With r2SCAN on r2SCAN+rVV10 geometries, we obtain for a Br atom (bonded to Hf, and to Hf of the surface; one of 3 alike) of intact adsorbed HfBr4 on monoclinic HfO2(-111) hydroxylated to 2.3 bridged and 2.3 terminal OH groups/nm² (at a coverage of 0.76/nm²) (remark: at best metastable, as a reacted form is lower; a bond of the surface opens) a ground-state Bader charge of Br of -0.64 e, an atoms-in-molecules (AIM) charge on Br with the core vacancy present and its charge counted of 0.03 e, a Bader electrons gained by the adsorbate upon core-hole creation (overestimates the charge transfer) of 0.21 and a difference between the highest and lowest initial-state Br 3d5/2 shifts of like atoms of 0.28 eV.